Computed values

Task: estimate the HSE06 hybrid DFT result for the (10-10) surface of Zr6Ga2Al in P-62m (6.5 Å film).
Answer: work function 3.49 eV

Task: estimate the r2SCAN+D3(BJ) result for the (001) surface of Sc2NO in C2/c (8.9 Å film).
Answer: work function 1.68 eV

Q: What does r2SCAN meta-GGA give for a neutral Sn vacancy (site 2 of 2) in a sheet of NbSn3S8 (36-atom cell)?
A: The work function is 6.61 eV.

Q: What does HSE06+D3(BJ) give for a two-dimensional (2D) nanosheet of Se6TaTiZr in R3 (2 monolayers)?
A: The work function is 5.07 eV.

Task: estimate the HSE06 hybrid DFT result for the (100) facet of Au4InSrZn in I-4m2 (film thickness 10.6 Å).
Answer: work function 4.47 eV

Task: estimate the HISS result for the (010) facet of Co2Ni2Ru3 in Cm (film thickness 5.1 Å) (remark: doubtful: the run may have ended in a false, metastable or unconverged electronic or spin state).
Answer: work function 4.12 eV

Task: estimate the WC result for the (11-20) facet of Au6GeSr in R-3m (film thickness 10.3 Å).
Answer: work function 4.46 eV

Task: estimate the DFT (PBEsol) result for the (100) facet of C4FeSc3 in Immm (film thickness 5.0 Å).
Answer: work function 3.76 eV

Q: What does DFT (PBEsol) give for the (100) facet of Co3Ni in Pmmn (film thickness 11.9 Å)?
A: The work function is 5.17 eV.

Task: estimate the HSE12s result for the (110) facet of Mg3Pd4Ta in P4/mmm (film thickness 4.1 Å).
Answer: work function 3.94 eV

Task: estimate the DFT (PBEsol) result for a (110) thin film of CLa5S4 (~13 Å thick ({210} of the parent cubic lattice), outermost La replaced by Y).
Answer: work function 2.76 eV

Q: What does HSE06 hybrid DFT give for a (001) film of TiMoAl4 (about 12 Å thick ({001} on the underlying tetragonal axes), with Ni for the outermost Ti)?
A: The work function is 4.15 eV.

Q: What does DFT (PBEsol) give for the (010) facet of Mo3Ti in Immm (film thickness 6.6 Å)?
A: The work function is 4.76 eV.

Task: estimate the HSE06 hybrid DFT result for the (100) surface of Sc2ZrIn in I4/mmm (8.8 Å film).
Answer: work function 3.43 eV

Task: estimate the HSE06 hybrid DFT result for the (101) surface of RhPd4Zn5 in P4/mmm (5.9 Å film).
Answer: work function 4.20 eV

Task: estimate the r2SCAN+rVV10 result for the (100) facet of AgSrTe3V in P2_1/m (film thickness 7.6 Å).
Answer: work function 4.76 eV

Q: What does HSE03 give for the (001) facet of NbRh in P2/m (film thickness 11.3 Å)?
A: The work function is 4.31 eV.

Task: estimate the DFT (PBEsol) result for the (100) facet of Hf3In4 in P4/mbm (film thickness 15.2 Å).
Answer: work function 3.90 eV

Task: estimate the r2SCAN+rVV10 result for the (101) surface of Ti2Cr in I4/mmm (8.7 Å film).
Answer: work function 3.59 eV

Q: What does r2SCAN meta-GGA give for the (11-20) surface of Mg4Pt2InAl in P-6m2 (4.5 Å film)?
A: The work function is 3.86 eV.

Q: What does DFT (PBEsol) give for the (111) facet of L12 Pd3Pu (film thickness 9.3 Å)?
A: The work function is 4.15 eV.

Task: estimate the DFT (PBEsol) result for the (100) facet of AlRu3Sc2 in Cmmm (film thickness 4.3 Å).
Answer: work function 3.86 eV

Q: What does r2SCAN+SOC give for the (100) facet of Au3Cu2Pd3 in Immm (film thickness 3.9 Å)?
A: The work function is 5.02 eV.

Task: estimate the r2SCAN meta-GGA result for the (110) surface of Sc5PdNi4 in P4/mmm (6.7 Å film).
Answer: work function 3.65 eV

Q: What does HSE12s give for the (100) facet of NbTa2W5 in I4/mmm (film thickness 6.8 Å)?
A: The work function is 4.87 eV.

Task: estimate the HSE06 hybrid DFT result for the (101) facet of In3La5 in I4/mcm (film thickness 5.5 Å).
Answer: work function 2.91 eV

Task: estimate the r2SCAN+SOC result for the (100) facet of GaNbZr in I4/mmm (film thickness 3.8 Å).
Answer: work function 3.73 eV

Q: What does WC give for the (100) facet of NiPtTiZn in I-4m2 (film thickness 5.7 Å)?
A: The work function is 4.08 eV.

Task: estimate the DFT (PBEsol) result for the (010) facet of GeTi5 in Cmmm (film thickness 6.4 Å).
Answer: work function 4.52 eV

Q: What does r2SCAN+SOC give for the (10-10) surface of ScHfP2 in R-3m (10.6 Å film)?
A: The work function is 4.12 eV.

Q: What does HSE06 hybrid DFT give for the (100) facet of CoNiPd in C2/m (film thickness 10.6 Å)?
A: The work function is 4.38 eV.

Task: estimate the HSEsol result for the (11-20) surface of Zr2AlC in R-3m (9.9 Å film).
Answer: work function 3.01 eV